Simulation summary

| compound | symmetry | case | functional | remark | result | measured |
|---|---|---|---|---|---|---|
| PtGeSe | Pca21, no. 29 | - | a search for surface states (r²SCAN) | - | calculated intrusion of empty surface bands into the bulk gap 0.00 eV; calculated energy by which filled surface states extend into the bandgap 0.18 eV; calculated total extent of surface states into the band gap 0.18 eV | - |
| CuInGeSe4 | I-4, no. 82 | - | DD-r²SCANH with spin-orbit coupling | - | calculated E_gap 1.7 eV | CuInGeSe4 (tetragonal): band gap = 1.3 eV |
| Er3Cu4Ge4 | Immm | - | r²SCAN | - | bulk modulus 112 GPa | - |
| CaF2-type cobalt disilicide | - | Zn interstitial | r²SCAN | with one Co atom pushed out of its site, with the framework broken | binding energy of a single interstitial Zn atom -1.61 eV | - |
| Lu4SnN3(10-12) surface | P63/mmc, no. 194 | - | r²SCAN | - | surface energy γ 1.6 J/m^2 | - |
| SO2F2 (sulfuryl difluoride) | P41212, no. 92 | substitutional As on the S site | r²SCAN+rVV10, against HSE06's band edges | - | donor transition level below the conduction band minimum 7.63 eV; acceptor transition level relative to the valence band maximum 3.54 eV; deepest defect energy level (above the VBM or below the CBM, whichever is closer) 3.54 eV; defect PL peak position 3.85 eV; classical barrier for nonradiative carrier capture 3.95 eV | - |
| Y2ZrN3(001) surface | I4/mmm, no. 139 | - | RPBE | on (001), N next to Y, H to N and Y | RPBE activation energy for NH3 dissociation from the gas phase 0.26 eV; DFT-RPBE NH3 dissociation barrier relative to the adsorbed molecule 0.73 eV; ETS for NH3 dissociation in RPBE 0.263 eV | - |
| In5P3S3 | Pmm2, no. 25 | neutral vacant S site | r²SCAN+rVV10 | - | ΔM_tot per vacancy 0.00 μ_B | - |
| Cs2SnSe3 | C2/m, no. 12 | - | HSE06 | - | calculated Eg^dir 2.80 eV; calculated band gap with SOC 2.75 eV | - |
| scheelite-type barium tungsten oxide | I41/a, no. 88 | - | G0W0 from r²SCAN | - | bandgap calculated with G0W0 7.33 eV | - |
| ZrCu4Si2(110) surface | P42/mnm, no. 136 | slab: large | RPBE | - | hydrogen adsorption energy calculated with the RPBE functional -0.761 eV | - |
| Ba4In6O13 | Iba2 | (010) surface, against: water | r²SCAN+rVV10 | - | IE (semilocal DFT) 5.34 eV; electron affinity Eea calculated with a semilocal XC functional 4.52 eV | - |
| Gd8Ga7BO24 | P-1, no. 2 | - | HSE06 | - | calculated E_gap 5.2 eV | - |
| ordered Ta0.5Nb0.5S2 | Pm, no. 6 | - | r²SCAN+rVV10 | - | atomic volume 20 Å³/atom | - |
| YScO3 (yttrium orthoscandate) | Pnma, no. 62 | - | HSE06 | - | formation energy from the elements -3.7 eV/atom | - |
| ScPd2In4(100) surface | P4/mmm, no. 123 | - | r²SCAN | - | surface energy γ 1.0 J/m^2 | - |
| Pd5Ga3 | Pbam | - | r²SCAN | - | theoretical density 10.55 g/cm3; energy relative to the most stable decomposition products 13 meV/atom; E_coh 4.25 eV/atom; electronic DOS g(EF) 0.39 per eV per atom | - |
| Y3Rh7Ge4 | C2/m | neutral Y vacancy | r²SCAN | - | ΔM_tot per vacancy 0.00 μ_B | - |
| ordered Hf0.875Ti0.125O2 | Fm-3m, no. 225 | - | r²SCAN0 | - | formation energy from the elements -3.7 eV/atom | - |
| L12 PuAl3 | - | - | r²SCAN | - | atomic volume 19 Å³/atom | - |
| Ni6AlGe | Fm-3m, no. 225 | - | r²SCAN | - | net spin moment 0.2 μB/atom | - |
| MgV47N24 | Cm, no. 8 | - | PBEsol | - | theoretical density 6.23 g/cm3; energy relative to the most stable decomposition products 16 meV/atom; electronic DOS g(EF) 0.52 per eV per atom | - |
| ordered HgSe0.8S0.2 | P3m1, no. 156 | - | r²SCAN+rVV10 | - | theoretical density 7.92 g/cm3; energy relative to the most stable decomposition products 36 meV/atom; E_coh 1.97 eV/atom; electronic DOS g(EF) 0.01 per eV per atom | - |
| Ta2NbRu(110) surface | Fm-3m, no. 225 | - | the study of adsorption in HSE06 (starting from r²SCAN's structures) | - | adsorption energy E_ads of H at the HSE06 level -1.106 eV | - |
| TbNi2Si2(105) surface | I4/mmm, no. 139 | ISPIN = 1 | r²SCAN | - | workfunction 3.9 eV | - |
| Al2GeSe | I-42d, no. 122 | - | HSE06 | - | calculated Eg^dir 1.99 eV; calculated band gap with SOC 1.78 eV | - |
| LiNbO3-type manganese metatitanate | - | - | r²SCAN+U | - | formation energy from the elements -2.8 eV/atom | MnTiO3 (pyrophanite, R-3): formation enthalpy = -1358.6 kJ/mol (298.15 K) |
| ordered Ga0.75Al0.25N | P-4m2, no. 115 | - | HSE06 | - | calculated E_gap 3.5 eV | Ga0.75Al0.25N (alloy, amorphous): optical gap = 4.1 eV (film, from transmission cutoff near 300 nm, UV-visible transmission) |
| antiperovskite Co3CuN(210) surface | - | - | r²SCAN | - | surface energy γ 2.0 J/m^2 | - |
| Ni8Zn | I4/mmm, no. 139 | - | r²SCAN | - | bulk modulus 208 GPa | - |
| AgMg2InTe4 | I-42m, no. 121 | neutral vacant Mg site | r²SCAN | - | ΔM_tot per vacancy 0.00 μ_B | - |
| K5ScO4 | Pmmn, no. 59 | - | r²SCAN | - | G 11 GPa; elastic modulus 30 GPa | - |